Calculated properties

* wurtzite GaN, point defect Pt_i, charge +3, spin 1/2, about C1 symmetry, nucleus: Ga with 4 N at 1.89 to 1.99 Å and 1 Ga at 2.73 Å, 3.94 Å from the atom with the most spin: DFT-HSE06 (remark: this charge is never the stable one; the sign means little, as η is near 1) quadrupole coupling eQVzz/h of ⁶⁹Ga -31.6 MHz, field-gradient asymmetry η 0.92